freestanding (110)-oriented tetragonal ZrO2 (P42/nmc) thin film with a thickness of 8 cation layers, indices for (a, b, c) = (3.6, 3.6, 5.2) Å, 2 H2O(ads) per 26 Å² on each side
functional: r2SCAN+rVV10
remark: not checked against measurements
σ_surf along the 5.08 Å cell vector (tension-positive convention): -0.69 N/m
surface stress component perpendicular to the 5.08 Å axis (positive in tension): 0.24 N/m
magnitude of the surface shear stress along the 5.08 Å cell edge: 0.01 N/m